With r2SCAN, we obtain for Si segregated to the Σ11 (332)[1-10] symmetric tilt GB in face-centred cubic Cu (GB solute coverage = 0.83 atoms nm⁻²) (remark: this method missed its lab check) a segregation energy at the most favorable segregation site, referenced to the lowest-energy bulk Cu site (negative means segregation is favorable) of -0.21 eV.
With PBEsol, we obtain for Mg diffusion along the coincidence interface of Cu(111) with bcc Ta(110) (coincidence lattice with 14:10 surface cells, θ = 10.2°, ε(Ta) = 3.1%, -2.7%) (remark: the same calculation in r2SCAN missed its lab check; an idealized interface) an energy of the segregated solute minus that at its most stable site in bulk Cu of -0.17 eV.
With PBEsol, we obtain for Zn diffusion along the coincidence interface of Cu(111) with N-terminated WC-type TaN(0001) (4:3 surface unit cells, twist angle 30°, in-plane strain in TaN of -0.6% and -0.6%) (remark: the same calculation in r2SCAN missed its lab check; an idealized interface) an energy of the segregated solute minus that at its most stable site in bulk Cu of -0.04 eV.
With RPBE, we obtain for Zn diffusion along the coincidence interface of Cu(001) with TiN(001) (matched at 13:9 surface cells, rotated by 33.7°, TiN strained by 1.5% and 1.5%) (remark: the same calculation in r2SCAN missed its lab check; an idealized interface) an energy of the segregated solute minus that at its most stable site in bulk Cu of -0.10 eV.